DFT-HSE06 gives the boron–lithium complex (B_Si–Li_i) in alpha-quartz SiO2 (P3221) (charge +1, spin 1/2, about C1 symmetry, nucleus: O with 2 Si at 1.60 to 1.63 Å, 2.51 Å from the atom with the most spin) a net p spin on the atom (in its PAW sphere) of 0.062 electrons. DFT-r2SCAN predicts that interstitial Ar in wurtzite BeO (P63mc) (in the lowest form on its migration path) (remark: a rival form or path lies close; not checked against measurements) has a relaxation volume (charge 0) of 23.0 Å³.